Q: What does r2SCAN give for the (001) surface of TiPt8 [I4/mmm] (5.9 Å film) (remark: doubtful: it includes the strain energy of another functional's geometry)?
A: The surface energy is 2.27 J/m2.

Task: estimate the PBE result for the (0001) surface of Mo3InSe3 (molybdenum indium selenide) [P6_3/m, No. 176] (11.1 Å film) (remark: doubtful: it includes the strain energy of another functional's geometry).
Answer: surface energy 0.88 J/m2

Q: What does PBEsol give for the (10-10) surface of TaMoN2 (tantalum molybdenum nitride) [P-3m1, No. 164] (7.5 Å film) (remark: doubtful: it includes the strain energy of another functional's geometry)?
A: The surface energy is 2.34 J/m2.

Task: estimate the PBEsol result for the (001) surface of WMo2 [Fmmm] (13.3 Å film).
Answer: surface energy 3.14 J/m2

Q: What does PET-OMat-S (machine-learned potential) give for the (11-20) surface of MgNiO2 [R-3m] (6.0 Å film)?
A: The surface energy is 2.02 J/m2.

Q: What does PBE give for the (10-10) surface of MnFeTe2 [P-3m1] (10.8 Å film)?
A: The surface energy is 0.55 J/m2.

Q: What does SevenNet-0 (machine-learned potential) give for a γ-P3N5(100) slab (5.2 Å film)?
A: The surface energy is 1.47 J/m2.

Q: What does PBE give for the (110) surface of NiAs2 (nickel arsenide) [Fm-3m, No. 225] (8.3 Å film)?
A: The surface energy is 0.55 J/m2.

Q: What does PET-OMAD-S (machine-learned potential) give for the (11-20) surface of V2CSi [R-3m] (4.3 Å film)?
A: The surface energy is 2.66 J/m2.

Q: What does PBEsol give for the (110) surface of Mn-Pd-Li compound MnPd2Li [Fm-3m, No. 225] (6.4 Å film)?
A: The surface energy is 1.47 J/m2.

Task: estimate the PBEsol result for a L12 TiNi3(111) slab (4.1 Å film).
Answer: surface energy 2.41 J/m2

Q: What does r2SCAN+D3(BJ) give for an antifluorite Be2B(111) slab (13.2 Å film) (remark: doubtful: it includes the strain energy of another functional's geometry)?
A: The surface energy is 2.27 J/m2.

Q: What does RPBE give for the (100) surface of HgMg4Te5 (mercury magnesium telluride) [I-4, No. 82] (5.1 Å film) (remark: doubtful: it includes the strain energy of another functional's geometry)?
A: The surface energy is 0.43 J/m2.

Q: What does rev-vdW-DF2 give for the (11-20) surface of TaNbN (tantalum niobium nitride) [P3m1, No. 156] (6.2 Å film) (remark: doubtful: it includes the strain energy of another functional's geometry)?
A: The surface energy is 3.05 J/m2.

Task: estimate the rSCAN result for an In2AlPAs2(010) slab [Cm, No. 8] (8.4 Å film) (remark: doubtful: it includes the strain energy of another functional's geometry).
Answer: surface energy 0.68 J/m2

Task: estimate the PBEsol result for a Ni2GeSi(010) slab [Pmc2_1, No. 26] (16.9 Å film).
Answer: surface energy 2.22 J/m2

Q: What does MACE-MPA-0 (machine-learned potential) give for the (010) surface of Au-Cd-Sn compound AuCdSn8 [C222, No. 21] (5.9 Å film)?
A: The surface energy is 0.34 J/m2.

Q: What does PBEsol give for the (11-20) surface of Cd2SeTe [P3m1] (6.6 Å film) (remark: doubtful: it includes the strain energy of another functional's geometry)?
A: The surface energy is 0.26 J/m2.

Q: What does PBE give for the (010) surface of BaSe2 (barium selenide) [C2/c, No. 15] (12.0 Å film) (remark: doubtful: it includes the strain energy of another functional's geometry)?
A: The surface energy is 0.59 J/m2.

Task: estimate the MACE-MPA-0+D3(BJ) (machine-learned potential) result for the (101) surface of Bi2O2Se [I4/mmm] (11.2 Å film).
Answer: surface energy 0.72 J/m2

Q: What does MACE-MPA-0 (machine-learned potential) give for the (11-20) surface of In2GaAs3 (indium gallium arsenide) [P3m1, No. 156] (6.3 Å film)?
A: The surface energy is 0.48 J/m2.

Task: estimate the PBE result for the (11-20) surface of TiNbN2 (titanium niobium nitride) [P-6m2, No. 187] (5.9 Å film).
Answer: surface energy 2.51 J/m2

Q: What does PBE give for the (001) surface of ScAlO3 [C2/m] (5.8 Å film)?
A: The surface energy is 1.24 J/m2.

Q: What does LAK give for the (110) surface of AlN (aluminum nitride) [F-43m, No. 216] (9.3 Å film) (remark: doubtful: it includes the strain energy of another functional's geometry)?
A: The surface energy is 2.48 J/m2.

Q: What does r2SCAN give for the (100) surface of Pt-Cu compound PtCu2 [I4/mmm, No. 139] (5.5 Å film)?
A: The surface energy is 1.83 J/m2.

Task: estimate the MACE-MPA-0 (machine-learned potential) result for the (11-20) surface of MnZnO2 (manganese zinc oxide) [P-6m2, No. 187] (3.6 Å film) (remark: not the ground state).
Answer: surface energy 0.81 J/m2

Q: What does PBE+D3 give for an Al3PAs2(11-20) slab [P3m1, No. 156] (8.0 Å film) (remark: doubtful: it includes the strain energy of another functional's geometry)?
A: The surface energy is 0.92 J/m2.

Q: What does PBE give for the (100) surface of Pd-Zn-Al compound PdZnAl4 [I422, No. 97] (12.4 Å film)?
A: The surface energy is 1.04 J/m2.

Task: estimate the LDA result for the (11-20) surface of SnCdTe2 (tin cadmium telluride) [R-3m, No. 166] (8.7 Å film).
Answer: surface energy 0.38 J/m2

Q: What does PBE give for the (010) surface of PdNiSi2 (palladium nickel silicide) [P2_1/m, No. 11] (5.1 Å film)?
A: The surface energy is 1.42 J/m2.

Task: estimate the rigid-ion Morse (force field) result for the (100) surface of MgZnO2 (magnesium zinc oxide) [Pmn2_1, No. 31] (8.3 Å film).
Answer: surface energy 1.27 J/m2

Q: What does AM05 give for the (010) surface of Au-Cu-In compound AuCuIn8 [C222, No. 21] (18.3 Å film) (remark: doubtful: it includes the strain energy of another functional's geometry)?
A: The surface energy is 0.46 J/m2.